First-principles data

Calculations on Mn5CrO8 in C2/m with r²SCAN yield a shear modulus G of 52 GPa and a Young's modulus E of 140 GPa.
Calculations on CaHgIn2 in I4/mmm with r²SCAN yield a shear modulus G of 20 GPa and a Young's modulus E of 52 GPa.
With r²SCAN, we obtain for ScCu6Si2 in P4/mmm a shear modulus G of 48 GPa and a Young's modulus E of 129 GPa.
With r²SCAN, we obtain for cobaltite (cobalt sulfarsenide) a shear modulus G of 120 GPa and a Young's modulus E of 282 GPa.